Computed values

otherwise H-covered Si(110), band of the Si-H stretch of SiH bonded to Ge and two Si (one mode per cell) at the reacting site before the step Si2H6(g) → Si2H5* + H* (at two bonded surface atoms (bare Ge and bare Ge)), 1.3 nm² cell by DFT (PBEsol) -> ν̃_harm 2061 cm-1
OH-terminated α-cristobalite SiO2(101) with 4.9 single Si-OH groups per nm², band of the symmetric Si-Cl stretch of Cl bonded to Si (mixed with the skeletal bend at Si bonded to C, two Cl and O; one mode per cell) at the reacting site after the step O-H* + Si(nPr)Cl3 → O-Si(nPr)Cl2* + HCl, lateral cell size 1.6 nm² by r²SCAN+rVV10 (remark: such values missed their lab check in r2SCAN+rVV10; the product may have lower forms) -> ν̃_harm 503 cm-1, harmonic vibrational frequency upon H-to-D isotopic substitution 480 cm-1